Computed values

| crystal | system | functional | remark | result |
|---|---|---|---|---|
| Ba(110) deposited on Al-terminated γ-LiAlO2-structured LiAlO₂(101) | - | r2SCAN+rVV10 with HSE06 band edges | - | Schottky barrier to the conduction band 2.36 eV |
| Ge/Zn₀.₃₁₂₅Mg₀.₆₈₇₅S₀.₅Se₀.₅ heterojunction, (110) orientation, at the in-plane lattice constant of Ge | - | HSE06 + spin-orbit coupling | this method failed a lab check: barrier for electrons | electron barrier from Ge into Zn₀.₃₁₂₅Mg₀.₆₈₇₅S₀.₅Se₀.₅ 0.314 eV |
| amorphous Ge0.9Mg0.1O1.9 on GaN | - | r2SCAN with hybrid band edges | a learned potential made the glass; this method failed a lab check: barrier for electrons | electron injection barrier 0.862 eV |
| Ge/Si₀.₄₆₈₇₅Ge₀.₄₆₈₇₅Sn₀.₀₆₂₅ heterojunction, (001) orientation, at the in-plane lattice constant of Ge | - | HSE06 + spin-orbit coupling | - | electron barrier from Ge into Si₀.₄₆₈₇₅Ge₀.₄₆₈₇₅Sn₀.₀₆₂₅ -0.208 eV; hole barrier from Ge into Si₀.₄₆₈₇₅Ge₀.₄₆₈₇₅Sn₀.₀₆₂₅ 0.268 eV; calculated Eg(Ge) 0.716 eV; calculated Eg(Si₀.₄₆₈₇₅Ge₀.₄₆₈₇₅Sn₀.₀₆₂₅) 0.776 eV |
| Nb₂C(100) (Pnma)/CuPN₂(110) (I4̄2d) | - | r2SCAN+rVV10 | - | minimum distance across the interface d_min 1.96 Å; interfacial dipole -1.79 eV |
| GaSb/In₀.₃₇₅Ga₀.₆₂₅As₀.₃₇₅Sb₀.₆₂₅ heterojunction, (001) orientation, at the in-plane lattice constant of GaSb | - | HSE06 + spin-orbit coupling | - | electron barrier from GaSb into In₀.₃₇₅Ga₀.₆₂₅As₀.₃₇₅Sb₀.₆₂₅ -0.447 eV; hole barrier from GaSb into In₀.₃₇₅Ga₀.₆₂₅As₀.₃₇₅Sb₀.₆₂₅ 0.142 eV; calculated Eg(GaSb) 0.589 eV; calculated Eg(In₀.₃₇₅Ga₀.₆₂₅As₀.₃₇₅Sb₀.₆₂₅) 0.284 eV |
| amorphous SiO2/largely crystalline HfO2 with an oxide layer of 75% B and 25% Sn | - | DFT-r2SCAN | a learned potential made the glass | Vth change -0.013 V; thickness increase 2.352 Å; energy per cation relative to the crystalline oxide 0.332 eV |
| NbGa₃/ZnSe(110) Schottky junction | - | DFT-r2SCAN | - | interfacial energy γ 1.20 J/m² |
| crystalline Ti3Ag on amorphous HfO2 with 2 O/nm² between them | - | DFT-r2SCAN | a learned potential made the glass; this method failed its lab check | Φm,eff 3.679 eV |
| BaTiF₆(112̄0) (R3̄m)/YN(100) (Fm3̄m) | - | r2SCAN+rVV10 | - | interface separation energy 0.66 J/m²; minimum distance across the interface d_min 2.40 Å; interfacial dipole 0.82 eV |
| Ir(001) deposited on rock salt-structured MgO(001) | - | r2SCAN+rVV10 with HSE06 band edges | - | Schottky barrier to the conduction band 3.90 eV |
| Pm-3m RbMnF3(100) on I4/mmm Sr2ZnN2(001) | - | r2SCAN+rVV10 | - | interface separation energy 1.28 J/m²; minimum distance across the interface d_min 1.94 Å; interfacial dipole 1.62 eV |
| WTeSe/MoₓW₁₋ₓSe₂ (x = 0.25) bilayer | - | r2SCAN+rVV10 | - | areal binding energy 17.49 meV Å⁻²; interlayer spacing 3.536 Å; interfacial dipole 0.015 eV |
| La₂SiO₅(100) (P2₁/c)/YF₃(101) (Pnma) junction | - | r2SCAN+rVV10 with HSE06 band edges | - | hole barrier from La₂SiO₅ into YF₃ 3.42 eV; electron barrier from YF₃ into La₂SiO₅ -0.65 eV |
| Ru₂Si(001) (Pnma)/YPt₃(100) (Pm3̄m) | - | r2SCAN+rVV10 | - | interface separation energy 3.96 J/m²; minimum distance across the interface d_min 2.28 Å; ΔΦ (Ru₂Si relative to YPt₃) -0.70 eV |
| RuAl/α-Ga₂O₃(112̄0) Schottky junction | - | DFT-r2SCAN | - | interfacial energy γ -2.16 J/m² |
| Au/BP(110) Schottky junction | - | DFT-r2SCAN | - | interfacial energy γ 1.49 J/m² |
| nitrogen impurity on the Si site at an abrupt Si(001)/SiO₂ interface | 1.69×10¹⁴ per cm² | DFT-r2SCAN | another sort of site lies lower; energies inside the oxide are probably several eV too high; a lone dopant may differ; an idealized interface; this method failed its lab check | energy of an interstitial in bulk Si relative to the main interface site 0.92 eV; energy on the substitutional site in the interior of Si relative to the main interface site 1.10 eV; E(Si site, 6th atomic layer of Si) − E(main interface site) 1.05 eV; energy at the substitutional site in the third Si atomic layer relative to the main interface site 1.04 eV; energy for Si-site substitution in the second atomic layer of Si with respect to the main interfacial site 0.00 eV; energy on the substitutional site in the first atomic layer of Si relative to the main interface site 5.19 eV |
| Pm-3m BaMoO3(100) on I-43m Li3NbO4(100) | - | r2SCAN+rVV10 with HSE06 band edges | this method failed a lab check: a barrier's change between two metals on one substrate | Schottky barrier to the conduction band 1.67 eV; Schottky barrier to the valence band 3.82 eV |
| PtGe(001) (Pnma)/NbN(101̄1) (P6̄m2) | - | r2SCAN+rVV10 | - | interface separation energy 3.23 J/m²; minimum distance across the interface d_min 2.12 Å; ΔΦ (PtGe relative to NbN) 1.09 eV |
| In₀.₅₆₂₅Al₀.₁₈₇₅Ga₀.₂₅As/InP heterojunction, (001) orientation, at the in-plane lattice constant of InP | - | HSE06 + spin-orbit coupling | - | electron barrier from In₀.₅₆₂₅Al₀.₁₈₇₅Ga₀.₂₅As into InP 0.151 eV; hole barrier from In₀.₅₆₂₅Al₀.₁₈₇₅Ga₀.₂₅As into InP 0.352 eV; calculated Eg(In₀.₅₆₂₅Al₀.₁₈₇₅Ga₀.₂₅As) 0.882 eV; calculated Eg(InP) 1.384 eV |
| TiSi/Si(111) Schottky junction, with H segregated at the interface | - | DFT-r2SCAN | - | interfacial energy γ 1.33 J/m² |
| ZrNi₂Ga/AlSb(001) Schottky junction | - | r2SCAN with HSE06 band edges | this method failed its lab check | Schottky barrier to the conduction band 0.84 eV; Schottky barrier to the valence band 0.73 eV |
| ScB₂(101̄1) (P6/mmm)/FeGa₃(101) (P4₂/mnm) | - | r2SCAN+rVV10 | - | minimum distance across the interface d_min 2.06 Å; interfacial dipole -0.24 eV |